Computed values

SrRhNiGa2 (I-4m2), Co substituting for Rh, 1 in 5 / r2SCAN / lattice constant a 4.143 Å / lattice constant c 10.78 Å / mean distance from the doped site to its 4 nearest neighbours 2.329 Å / change in volume per atom -0.859 %
A15 Nb3Si, Pt_Nb center, substitution level 1/24 / r2SCAN / lattice constant a 5.087 Å / mean distance from the doped site to its 14 nearest neighbours 2.973 Å / change in volume per atom -0.641 %
ordered TiTa0.5Nb0.5C2 (No. 99), Sc_Ti center (site 1 of 2), substitution level 1/8 / r2SCAN / lattice constant a 3.129 Å / lattice constant c 8.843 Å / mean distance from the doped site to its 6 nearest neighbours 2.251 Å / change in volume per atom 1.043 %
MoSTe (No. 156) / r²SCAN+rVV10 / lattice constant a 3.352 Å / lattice constant c 20.00 Å
InAl5P4Sb2 (No. 1), Te_P center (site 2 of 4), substitution level 1/12 / r2SCAN / lattice constant a 4.087 Å / lattice constant b 8.219 Å / lattice constant c 9.183 Å / mean distance from the doped site to its 4 nearest neighbours 2.765 Å / change in volume per atom 1.754 %
Si4CGe3 (No. 8) / PBEsol / lattice constant a 12.39 Å / lattice constant b 3.689 Å / lattice constant c 6.438 Å / density 3.925 g/cm³ / mean distance to the nearest neighbour 2.172 Å / β of the conventional cell 100.1 °
Fe6CoPt (No. 47), Ni_Co center, substitution level 1/4 / r2SCAN / lattice constant a 2.886 Å / lattice constant b 4.141 Å / lattice constant c 8.233 Å / mean distance from the doped site to its 8 nearest neighbours 2.489 Å / change in volume per atom 0.166 %
Nb3Bi (No. 223), Pb_Bi center, substitution level 1/8 / r2SCAN / lattice constant a 5.352 Å / mean distance from the doped site to its 12 nearest neighbours 2.994 Å / change in volume per atom 0.023 %
SnC2N2S2 (No. 2), Cl_S center (site 1 of 2), substitution level 1/8 / r²SCAN+rVV10 / lattice constant a 4.843 Å / lattice constant b 5.711 Å / lattice constant c 10.23 Å / mean distance from the doped site to its nearest neighbour 2.066 Å / change in volume per atom 0.819 %
Y3RuO7 (No. 20), Lu_Y center (6-fold site), substitution level 1/12 / r2SCAN (remark: not the ground state) / lattice constant a 7.431 Å / lattice constant b 10.41 Å / lattice constant c 7.342 Å / mean distance from the doped site to its 6 nearest neighbours 2.291 Å / change in volume per atom -0.093 %
PtAu2Zn (No. 99) / r2SCAN / lattice constant a 2.884 Å / lattice constant c 7.646 Å
ordered Sc0.5In0.5N (No. 160), O_N center (site 2 of 8), substitution level 1/24 / r2SCAN / lattice constant a 3.244 Å / lattice constant c 63.10 Å / mean distance from the doped site to its 6 nearest neighbours 2.317 Å / change in volume per atom -0.098 %
ordered ZnSn0.5Si0.5P2 (No. 82), In_Si center, substitution level 1/5 / r2SCAN / lattice constant a 5.535 Å / lattice constant c 10.99 Å / mean distance from the doped site to its 4 nearest neighbours 2.516 Å / change in volume per atom 1.693 %
Cd2Zn5S6Te (No. 160) / r2SCAN / lattice constant a 3.974 Å / lattice constant c 68.78 Å
Ti3Ta4VC4 (P3m1), Hf substituting for Ti (site 1 of 3), 1 in 12 / r2SCAN / lattice constant a 3.068 Å / lattice constant c 19.56 Å / mean distance from the doped site to its 3 nearest neighbours 2.250 Å / change in volume per atom 0.735 %
MgAu2Ga (P63/mmc), In substituting for Ga, 1 in 8 / r2SCAN / lattice constant a 4.412 Å / lattice constant c 8.688 Å / mean distance from the doped site to its 6 nearest neighbours 2.757 Å / change in volume per atom 1.327 %